First-principles data

[PBEsol] orthorhombic BeHgS2(010) slab (Pmn2_1), 22.9-Å-thick slab: ionisation energy = 5.47 eV
[HSE06] Pd3Au4 (Immm), (010) surface, 3.9 Å film: DOS within ~0.2 eV of EF = 0.426 states/eV per atom
[PBEsol] IrCo2Pt (P4/nmm), (100) surface, 7.4 Å film: surface formation energy = 2.70 J m⁻²
[r2SCAN+rVV10] cubic Ba4Sr4CuAg3Sb4 (P-43m) (remark: doubtful: it includes the strain energy of another functional's geometry): ΔE_mix vs. F-43m BaSrAgSb and F-43m BaSrCuSb = 0.377 meV/atom
[WC] orthorhombic Ca2Cu3O5 (Cmmm): formation energy per atom = -1.61 eV atom⁻¹
[r2SCAN+D3(BJ)] hexagonal ThIrAl(10-10) slab (P-62m), 12.3-Å-thick slab: DOS within ~0.2 eV of EF = 0.675 states/eV per atom
[PBEsol] trigonal TaNb2SiC4 (P3m1), neutral C(i), 32 atoms per supercell, pure elements as reference: energy of formation = 1.47 eV
[HISS] SrPdP (I41md), Cl substituting for P, 1 in 10: DOS within ~0.4 eV of EF = 0.282 states/eV per atom
[GAM] BeHg4Te5, (010) film, about 9 Å thick (on the ordered crystal's own axes), with S for the outermost Te: calculated energy band gap = 0.64 eV
[PBEsol] Sr3Au2Sn (P4/mmm), (101) surface, 14.4 Å film: work function = 3.18 eV
[PBEsol] hexagonal Nb2Cu3Al (P6_3/mmc): mean atomic volume = 13.8 A^3/atom
[r2SCAN] Ti2AlC MAX phase (P6_3/mmc), Pt(Ti), 25% Pt-doped: DOS within ~0.4 eV of EF = 0.479 states/eV per atom
[PBEsol+D3(BJ)] trigonal ordered InP0.75As0.25 (P3m1), S(As) (site 1 of 2), on 1 of 6 sublattice sites: calculated E_gap (HOMO-LUMO) = 0.000 eV
[r2SCAN] Ir3Se2Te4 (C2/m): shortest interatomic distance = 2.545 angstrom
[rVV10] trigonal Nb3TeCl7 (P-3m1), free-standing 2D crystal, thickness of 2 layers: electron affinity = 4.66 eV
[LDA] Sc2ZnO4 spinel: calculated largest spacing between adjacent energy levels near the Fermi level = 3.002 eV, calculated E_gap (HOMO-LUMO) = 3.002 eV
[optB86b-vdW] monoclinic AsP3 (Cm), Sn(As), on 1 of 12 sublattice sites (remark: doubtful: it includes the strain energy of another functional's geometry): substitution energy = -0.04 eV
[r2SCAN+SOC] LiNbIrAl (F-43m), (110) surface, 4.3 Å film: surface formation energy = 2.19 J m⁻²
[HSE06] monoclinic Pd4AuIn(100) slab (C2/m), 16.8-Å-thick slab (remark: doubtful): DOS within ~0.2 eV of EF = 0.299 states/eV per atom
[BEEF-vdW] orthorhombic Nb2MoAl (Ama2): calculated energy band gap = 0.00 eV
[TASK] rhombohedral PbAt2 (R-3m), free-standing 2D crystal, thickness of 2 layers: me* = 0.25 m₀
[HSE12s] trigonal HfP2O6ClF (P3m1): me* = 1.03 m₀
[r2SCAN] cubic FeIrMnGa (F-43m): total magnetic moment per atom = 1.75 Bohr magnetons per atom
[r2SCAN+D4] orthorhombic GaAlNAs(100) slab (Pmn2_1), 6.9-Å-thick slab: ionisation energy = 5.36 eV